DFT results

| compound | space group | case | method | result |
|---|---|---|---|---|
| hexagonal Ga2S3 | - | iodine at the sulfur position (site 3 of 3), on 1 of 18 sublattice sites | DFT (PBEsol) | ΔE_sub 1.43 eV |
| hexagonal UReB3 | P6_3/mmc | yttrium at the uranium position, on 1 of 6 sublattice sites | DFT (r2SCAN) | mean density of states in a window of roughly ±0.4 eV centred on EF 0.460 states/eV per atom |
| rhombohedral Hf4NbC5 | R-3m | - | r2SCAN+D3(BJ) | mean density of states in a window of roughly ±0.4 eV centred on EF 0.194 states/eV per atom |
| Y2PtSi | - | film, in (001) orientation,, ca. 7 Å thick, in the ordered crystal's own setting, outermost Y sites occupied by Lu | BLYP | electron work function 2.15 eV |
| monoclinic LiGaAs2O7 | C2 | - | DFT-LDA | computed largest energy gap near the Fermi level 2.983 eV; computed energy separation between the highest filled and lowest empty states 2.983 eV |
| orthorhombic HgZn2S3 | Fdd2 | (010) face, 11.7 Å slab | Stillinger-Weber (force field) | surface energy σ 0.92 J/m^2 |
| La8Zn | - | (110) film, about 8 Å thick ({100} on the underlying cubic axes) | DFT (PBEsol) | unit-cell edge length a 4.947 Å; lattice parameter b 15.06 Å; average nearest-neighbor distance ⟨dNN⟩ 3.260 Å; thickness between the outermost atoms 4.488 Å |
| Rb2Pt3S4 | Fmmm | (110) surface, 5.5 Å film | HISS+SOC | ionization energy 3.78 eV |